DFT results

InGa2Se4 (P-3m1) / r2SCAN+rVV10 / atomic volume: 25.4 Å3/atom